{"formula": "wet-etch cleavage of the Ge–O bond of Ge(GeH3)2(OH)–OGeH3 (Ge native-oxide cluster model) by H3PO4(aq)", "case": "3 further explicit waters, etchant at 1 mol/L, associative path", "xc": "ωB97M-V/SMD//B3LYP-D4", "remark": "this method missed its lab check", "Eel(reactant complex) − Eel(separated reactants) [kJ mol⁻¹]": -65.1, "electronic energy of TS1 (Ge–O bond formation and H transfer) relative to the separated reactants [kJ mol⁻¹]": -27.3, "electronic energy of adduct IM1 with respect to the separated reactants [kJ mol⁻¹]": -53.0, "electronic energy of the hydrogen-transfer transition state (TS2) referenced to the infinitely separated reactants [kJ mol⁻¹]": -32.9, "electronic energy of the second intermediate (adduct) relative to the isolated reactants [kJ mol⁻¹]": -49.0, "TS3 ΔEel vs. isolated reactants (Ge-O breaking, 2 H transfers) [kJ mol⁻¹]": -37.0}
{"formula": "cleavage of the Ga–O bond in the Ga(OH)2(H2O)–OSn(OH)3 cluster (a model of In, Ga, Zn or Sn oxide, e.g. IGZO or ITO) by aqueous HF", "case": "3 further explicit waters, etchant at 1 mol/L, a path on which the metal first binds the new group", "xc": "ωB97M-V/SMD//B3LYP-D4", "remark": "this method missed its lab check; includes the metal's uptake of water; the metal may hold too few waters; forms with a further bridge, which can be much lower, were left out", "Eel(reactant complex) − Eel(separated reactants) [kJ mol⁻¹]": -155.6, "Eel(TS1) − Eel(separated reactants) for Ga–F bond formation with 3 H transfers [kJ mol⁻¹]": -121.8, "electronic energy of the intermediate (bond intact, new non-water ligand on the metal) relative to separated reactants [kJ mol⁻¹]": -169.9, "electronic energy ΔE of the product complex referenced to the free reactants [kJ mol⁻¹]": -139.0}
{"formula": "Ge–O bond scission in GeH(SiH3)2-OH, a molecular model of SiGe, via acidic hydrolysis with H3O⁺ in water", "case": "3 further explicit waters, etchant at 1 mol/L, associative path", "xc": "ωB97M-V/SMD//B3LYP-D4", "remark": "this method missed its lab check", "Eel(reactant complex) − Eel(separated reactants) [kJ mol⁻¹]": -42.9, "electronic energy of TS1 (Ge–O bond formation and H transfer) relative to the separated reactants [kJ mol⁻¹]": -29.2, "relative electronic energy of the adduct intermediate (separated reactants set to zero) [kJ mol⁻¹]": -42.2, "electronic energy of TS2 (Ge-O bond cleavage and H transfer) relative to the separated reactants [kJ mol⁻¹]": -28.7, "electronic energy ΔE of the product complex referenced to the free reactants [kJ mol⁻¹]": -44.3}
{"formula": "Si nitride Si-N scission by HF (Si(OH)3-NH2 cluster, aqueous phase)", "case": "1 further explicit water, etchant at 1 mol/L, associative path", "xc": "ωB97M-V/SMD//B3LYP-D4", "remark": "this method missed its lab check", "Eel(reactant complex) − Eel(separated reactants) [kJ mol⁻¹]": -42.1, "electronic energy of the first transition state (Si-F bond formation) relative to the separated reactants [kJ mol⁻¹]": -28.3, "relative electronic energy of the adduct intermediate (separated reactants set to zero) [kJ mol⁻¹]": -114.2, "TS2 electronic energy (Si-N bond breaks, vs. free reactants) [kJ mol⁻¹]": -83.5, "electronic energy ΔE of the product complex referenced to the free reactants [kJ mol⁻¹]": -97.1}
{"formula": "the aqueous cleavage of the In-O bond of In(OH)2(H2O)-OIn(OH)2(H2O) (a cluster model of In2O3) by H2O2 (keeping its O-O bond)", "case": "3 further explicit waters, etchant at 1 mol/L, a path on which the metal first binds the new group", "xc": "ωB97M-V/SMD//B3LYP-D4", "remark": "this method missed its lab check; includes the metal's uptake of water; the metal may hold too few waters; forms with a further bridge, which can be much lower, were left out", "Eel(reactant complex) − Eel(separated reactants) [kJ mol⁻¹]": -116.8, "electronic energy of TS1 (In–O bond formation and H transfer) relative to the separated reactants [kJ mol⁻¹]": -90.1, "electronic energy of the intermediate (bond intact, new non-water ligand on the metal) relative to separated reactants [kJ mol⁻¹]": -118.2, "TS2 electronic energy (In-O bond breaks, vs. free reactants) [kJ mol⁻¹]": -87.8, "electronic energy ΔE of the product complex referenced to the free reactants [kJ mol⁻¹]": -87.4}
{"formula": "aqueous-phase reaction in which ClO⁻ oxidizes the Ge-Ge bond of the germanium model cluster Ge(GeH3)2(OH)-GeH3", "case": "3 further explicit waters, etchant at 1 mol/L, one-step oxidation", "xc": "ωB97M-V/SMD//B3LYP-D4", "remark": "this method missed its lab check", "Eel(reactant complex) − Eel(separated reactants) [kJ mol⁻¹]": -47.0, "electronic energy of the transition state relative to the separated reactants (2 Ge-O bonds form, Ge-Ge breaks and O-Cl breaks) [kJ/mol]": 19.6, "electronic energy ΔE of the product complex referenced to the free reactants [kJ mol⁻¹]": -410.4}
{"formula": "the aqueous cleavage of the Si-H bond of SiH3-H by acid hydrolysis with H3O⁺", "case": "3 further explicit waters, etchant at 1 mol/L, direct path with no adduct", "xc": "ωB97M-V/SMD//B3LYP-D4", "remark": "this method missed its lab check; probably too high, as the hydronium must stay beside the bond", "Eel(reactant complex) − Eel(separated reactants) [kJ mol⁻¹]": -12.8, "electronic energy of the transition state in which Si-O forms, Si-H breaks and 3 H are transferred, measured from the separated reactants [kJ mol⁻¹]": 76.0, "electronic energy ΔE of the product complex referenced to the free reactants [kJ mol⁻¹]": -44.5}
{"formula": "aqueous Si-O scission with OH⁻ as the etching species (SiF3-OSiH3 cluster for SiO2)", "case": "no further explicit waters, etchant at 1 mol/L, associative path", "xc": "ωB97M-V/SMD//B3LYP-D4", "remark": "this method missed its lab check; with so few waters the separated reactants lie too high, so the etchant seems too reactive", "Eel(reactant complex) − Eel(separated reactants) [kJ mol⁻¹]": -8.3, "relative electronic energy of the adduct intermediate (separated reactants set to zero) [kJ mol⁻¹]": -182.0, "electronic energy of TS2 (Si-O bond cleavage and H transfer) relative to the separated reactants [kJ mol⁻¹]": -81.5, "electronic energy ΔE of the product complex referenced to the free reactants [kJ mol⁻¹]": -127.7}
{"formula": "the aqueous cleavage of the Si-Si bond of Si(OH)3-Si(GeH3)3 (a cluster model of SiGe) by F⁻", "case": "3 further explicit waters, etchant at 1 mol/L, associative path", "xc": "ωB97M-V/SMD//B3LYP-D4", "remark": "this method missed its lab check", "Eel(reactant complex) − Eel(separated reactants) [kJ mol⁻¹]": -63.0, "electronic energy of the first transition state (Si-F bond formation) relative to the separated reactants [kJ mol⁻¹]": -45.8, "electronic energy of adduct IM1 with respect to the separated reactants [kJ mol⁻¹]": -61.1, "second-transition-state electronic energy ΔE measured from the isolated reactants (Si–Si bond scission) [kJ mol⁻¹]": -45.1, "electronic energy of the second intermediate (bond cleaved, new group on the central atom) relative to the separated reactants [kJ mol⁻¹]": -84.0, "electronic energy of the third saddle point (H transfer) relative to the separated-reactant limit [kJ mol⁻¹]": -55.3}
{"formula": "Si–Si bond cleavage in SiH2(OH)-SiH3 (a cluster model of silicon) via acid hydrolysis with aqueous H3O⁺", "case": "3 further explicit waters, etchant at 1 mol/L, direct path with no adduct", "xc": "ωB97M-V/SMD//B3LYP-D4", "remark": "this method missed its lab check; probably too high, as the hydronium must stay beside the bond", "Eel(reactant complex) − Eel(separated reactants) [kJ mol⁻¹]": -30.5, "electronic energy of the transition state relative to the separated reactants (Si-O forms, Si-Si breaks and 3 H transfers) [kJ/mol]": 89.1, "electronic energy ΔE of the product complex referenced to the free reactants [kJ mol⁻¹]": -120.0}
{"formula": "Si-N bond-breaking reaction in wet etching of silicon nitride by aqueous F⁻ (cluster model Si(OH)3-NHSi(NH2)3)", "case": "3 further explicit waters, etchant at 1 mol/L, associative path", "xc": "ωB97M-V/SMD//B3LYP-D4", "remark": "this method missed its lab check", "Eel(reactant complex) − Eel(separated reactants) [kJ mol⁻¹]": -60.6, "electronic energy of the first transition state (Si-F bond formation) relative to the separated reactants [kJ mol⁻¹]": -44.0, "electronic energy of adduct IM1 with respect to the separated reactants [kJ mol⁻¹]": -54.3, "electronic energy of TS2 (2 H transfers) relative to the separated reactants [kJ mol⁻¹]": 8.1, "electronic energy of the second intermediate (adduct) relative to the isolated reactants [kJ mol⁻¹]": -29.0, "ΔE(TS3, Si–N cleavage) relative to isolated reactants [kJ mol⁻¹]": -27.7}